First-principles data

Q: What does r2SCAN give for Ce3Y2PuS6 [C2/m]?
A: The net magnetization is 0.19 μB/atom.

Task: estimate the r2SCAN result for tetragonal Eu5Si3 [I4/mcm, no. 140].
Answer: net magnetization 4.40 μB/atom

Task: estimate the r2SCAN result for ZrCoBC [P4/nmm].
Answer: net magnetization 0.03 μB/atom

Q: What does r2SCAN give for hexagonal Eu2Co12P7 [P-6, no. 174]?
A: The net magnetization is 1.03 μB/atom.

Task: estimate the r2SCAN result for hexagonal Sc6IrAs2 [P-62m, no. 189].
Answer: net magnetization 0.40 μB/atom

Q: What does r²SCAN+U give for monoclinic K2Ni(SO4)2·6H2O [P2_1/c, no. 14]?
A: The net magnetization is 0.06 μB/atom.

Task: estimate the r2SCAN result for monoclinic Na3CrV2S6 [C2/m, no. 12].
Answer: net magnetization 0.58 μB/atom

Task: estimate the r²SCAN+U result for orthorhombic UTa3O10 [Fddd, no. 70].
Answer: net magnetization 0.07 μB/atom